Measurements on TlCl (Pm-3m) find a zone-centre TO phonon of 63 cm⁻¹ (infrared reflectivity oscillator fit).
Task: estimate the PET-OMat-S (machine-learned potential) result for B1 thallium(I) chloride (remark: without LO-TO splitting).
Answer: highest-frequency Γ mode without LO–TO splitting 61 1/cm

Task: estimate the PBEsol result for CsRbPdSi2 (space group #156) (remark: without LO-TO splitting).
Answer: highest-frequency Γ mode without LO–TO splitting 641 1/cm